Simulation summary

We ran WC on the (110) face of orthorhombic In2NP in Pmc21 (16.6 Å film) and found that its IP is 5.0 eV.
We ran PBE on the (11-20) face of hexagonal Ir2GaPb in P-6m2 (5.9 Å film) and found that its electronic DOS in a window of about ±0.2 eV centered on the Fermi energy is 1.068 states/eV per atom.
When a potassium-on-rubidium substitution in cubic Rb2NaFeF6 in Fm-3m (1 in 8) is calculated with PBE+U, the total spin magnetic moment of the cell is 20 μ_B and the largest local spin magnetic moment μ_spin is 4.261 μ_B.
When a neutral lead vacancy in trigonal PbSnZnSe3 in P3m1 (24-atom cell, from the pure elements) is calculated with rev-vdW-DF2, the defect formation enthalpy ΔHf is 1.0 eV.